Simulation summary

At the PBEsol ΔSCF on r²SCAN geometries level, C on Si's site next to Mg on Si's site in 4H-SiC in P63mc (4H polytype, charge -2, on the Si site with 4 C at 1.88 to 1.89 Å, atom: Mg with 4 C at 2.08 to 2.12 Å, part of the defect) (remark: such values missed their lab check, which had only other elements; the frozen core may make Mg's shifts 10 to 20% too large) shows a Mg 2p XPS chemical shift vs. Mg on the Si site (q = -2) of 0.03 eV.
According to PBEsol ΔSCF on r²SCAN geometries, a pair made of a magnesium substitutional on titanium and a vacant oxygen site in tetragonal strontium titanate (charge 0, on the O site with 2 Ti at 1.96 Å and 4 Sr at 2.76 Å, atom: Mg with 5 O at 1.93 to 2.00 Å, part of the defect) (remark: such values missed their lab check, which had only other elements; the frozen core may make Mg's shifts 10 to 20% too large) has a Mg 2p XPS chemical shift vs. Mg on the Ti site (q = -2) of 0.34 eV.
At the PBEsol ΔSCF on r²SCAN geometries level, Hf on Al's site next to Mg on Al's site in wurtzite AlN in P63mc (charge 0, atom: Mg with 4 N at 1.99 to 2.07 Å, part of the defect) (remark: such values missed their lab check, which had only other elements; the frozen core may make Mg's shifts 10 to 20% too large) shows a Mg 2p XPS chemical shift vs. Mg on the Al site (q = -1) of 0.57 eV.
According to PBEsol ΔSCF on r²SCAN geometries, Mg on Sc's site next to Mg on Sc's site in cubic Sc2O3 in Ia-3 (charge 0, on the Sc site with 6 O at 2.08 to 2.16 Å and the Sc site with 6 O at 2.12 Å, atom: Mg with 6 O at 2.07 to 2.34 Å, part of the defect) (remark: such values missed their lab check, which had only other elements; the frozen core may make Mg's shifts 10 to 20% too large) has a Mg 2p XPS chemical shift vs. Mg on the Sc site (q = -1) of 0.30 eV.